First-principles data

Within r²SCAN, ZnIn3Sn in P21/c is found to have a Fermi-level density of states of 0.40 per eV per atom.
Within r²SCAN, Rh3SnB in I4/mcm is found to have a Fermi-level density of states of 0.27 per eV per atom.
Within r²SCAN, Pd5SnSi in P4/mmm is found to have a Fermi-level density of states of 0.15 per eV per atom.
Within r²SCAN, Li3Sc2HfS6 in C2/m is found to have a Fermi-level density of states of 0.29 per eV per atom.